At the r2SCAN+rVV10 level, 1T-ZrTe2 (P-3m1) shows a density of states within about 0.4 eV of the Fermi energy of 0.262 states/eV per atom.